Computed values

- Cd3Cl12MgRb4 (Im-3m): r2SCAN+rVV10 mean electron effective mass 0.32 m_e
- Sr2TiO3F2 (P4/nmm): r²SCAN mean electron effective mass 0.94 m_e
- I6Li2U (P-31c): r2SCAN+rVV10 mean electron effective mass 28.00 m_e
- Cs3H6RbTl2 (P-3m1): r2SCAN+rVV10 mean electron effective mass 0.39 m_e
- K3Y(BO3)2 (Pnnm): r²SCAN mean electron effective mass 0.57 m_e
- CaCuSTe2Y (Cmcm): r²SCAN mean electron effective mass 0.53 m_e
- YAg2InO4 (P-3m1): r²SCAN mean electron effective mass 0.42 m_e
- AcGa3(BO3)4 (R32): r²SCAN mean electron effective mass 0.56 m_e